## a Ge dangling bond (backed by two Ge and one O) near the interface of Al2O3 on Ge(001), 0.3 Å into the Ge from interface 2, the lower (001) face of Ge against Al2O3, total charge 0, reaction: Ge-H + HF → Ge-F + H2
r²SCAN+rVV10 + transition-state theory with a kT/h prefactor results
remark: one path at one site in one model; the reactants have a lower arrangement; not checked against measurements
log10 of the forward rate constant (s⁻¹) from the ZPE-corrected barrier at 125 °C: -2.0
log10 of the forward rate constant (s⁻¹) from the ZPE-corrected barrier at 400 °C: 4.3

## an O vacancy near the interface of amorphous Al2O3 on ZnO(11-20), 5.5 Å into the ZnO from interface 1, total charge +2, reaction: H in the O vacancy + H on a nearby anion → the vacancy + H2
r²SCAN + transition-state theory with a kT/h prefactor results
remark: one path at one site in one model; the reactants have a lower arrangement; not checked against measurements
log10 of the forward rate constant (s⁻¹) from the ZPE-corrected barrier at 125 °C: 1.1
log10 of the forward rate constant (s⁻¹) from the ZPE-corrected barrier at 400 °C: 6.1

## ordinary near-interfacial Ge-Ge bond in atomistic model 2 of GeO2 on a Ge(001) substrate, 0.0 Å into the Ge from interface 1, total charge +1, reaction: Ge-H-Ge → Ge-Ge + H on a nearby anion
HSE06 + transition-state theory with a kT/h prefactor results
remark: one path at one site in one model; not checked against measurements
log10 of the forward rate constant (s⁻¹) from the ZPE-corrected barrier at 125 °C: -3.6
log10 of the forward rate constant (s⁻¹) from the ZPE-corrected barrier at 400 °C: 3.4

## a Si dangling bond (backed by two C and one N) near the interface of nitrided SiO2 on 4H-SiC(11-20), 0.6 Å into the 4H-SiC from interface 1, total charge 0, reaction: Si-H + NH3 → Si-NH2 + H2
RPBE + transition-state theory with a kT/h prefactor results
remark: one path at one site in one model; the bonds that change differ from those named; not checked against measurements
log10 of the forward rate constant (s⁻¹) from the ZPE-corrected barrier at 125 °C: 2.7
log10 of the forward rate constant (s⁻¹) from the ZPE-corrected barrier at 400 °C: 7.1
base-10 logarithm of the reverse rate constant (s⁻¹) including zero-point energy at 125 °C: -6.9
base-10 logarithm of the reverse rate constant (s⁻¹) including zero-point energy at 400 °C: 1.4

## silicon dangling bond with two O back-bonds and one Si back-bond near the SiO2/Si(001) interface (model no. 2), 0.9 Å into the amorphous SiO2 from interface 1, total charge 0, reaction: Si-H + NH3 → Si-NH2 + H2
RPBE + transition-state theory with a kT/h prefactor results
remark: one path at one site in one model; not checked against measurements
log10 of the forward rate constant (s⁻¹) from the ZPE-corrected barrier at 125 °C: -1.2
log10 of the forward rate constant (s⁻¹) from the ZPE-corrected barrier at 400 °C: 4.8
base-10 logarithm of the reverse rate constant (s⁻¹) including zero-point energy at 125 °C: 5.7
base-10 logarithm of the reverse rate constant (s⁻¹) including zero-point energy at 400 °C: 8.8

## O-vacancy defect near the interface between Al2O3 and Al0.25Ga0.75N(0001), 1.1 Å into the amorphous Al2O3 from interface 1, the Ga face, (0001), of Al0.25Ga0.75N against Al2O3, total charge +2, reaction: H in the O vacancy + H on a nearby anion → the vacancy + H2
r²SCAN + transition-state theory with a kT/h prefactor results
remark: one path at one site in one model; the reactants have a lower arrangement; not checked against measurements
log10 of the forward rate constant (s⁻¹) from the ZPE-corrected barrier at 125 °C: 8.7
log10 of the forward rate constant (s⁻¹) from the ZPE-corrected barrier at 400 °C: 10.6

## N dangling bond bonded to two Ga and one Al, close to the interface of Si3N4 on polar Al0.25Ga0.75N faces, 0.9 Å into the Al0.25Ga0.75N from interface 2, the N face, (000-1), of Al0.25Ga0.75N against Si3N4, total charge 0, reaction: N-H + H′2 → N-H′ + HH′
HISS + transition-state theory with a kT/h prefactor results
remark: one path at one site in one model; not checked against measurements
log10 of the forward rate constant (s⁻¹) from the ZPE-corrected barrier at 125 °C: -14.6
log10 of the forward rate constant (s⁻¹) from the ZPE-corrected barrier at 400 °C: -3.2
base-10 logarithm of the reverse rate constant (s⁻¹) including zero-point energy at 125 °C: -14.6
base-10 logarithm of the reverse rate constant (s⁻¹) including zero-point energy at 400 °C: -3.1